First-principles data

formula & case & method & remark & Mo 3d5/2 core-level binding energy relative to E_F (calibrated against one experimental peak) [eV] & E_B(Mo 3d5/2) − E_B(substrate Mo 3d5/2) [eV] & Mo 3d5/2 core-level shift excluding final-state screening, relative to the same line of the substrate [eV] & final-state component of the Mo 3d5/2 CLS (referenced to the substrate line) [eV] \\
\hline
Mo(110), with half a layer of O in threefold hollows (2×1) & surface Mo atom (bonded to 2 O and 10 Mo, and to Cl of the adsorbate; 1.1 Å below the adsorbate-free surface's top heavy atom; one of 2 alike) beside reacted MoCl5 (split into Cl4Mo (on Mo and O) and Cl (on Mo)), coverage 0.89 per nm² & r2SCAN ΔSCF on r2SCAN+rVV10 geometries & its lab check passed, but had no case like this; other products may be lower & 228.25 & 0.35 & 0.44 & -0.09 \\